Computed values

O vacancy near the interface of SiO2 on Si3N4, at a depth of 0.2 Å in amorphous SiO2 from interface 2, 2-fold coordinated by Si
functional: HISS
remark: one site in one model; a metastable level in HSE06; the defect moves or rebonds away from this site; the same calculation in HSE06 missed its lab check
transition level above valence band of amorphous Si3N4 (+2/+1): 0.89 eV
transition level above valence band of amorphous Si3N4 (+1/0): 0.37 eV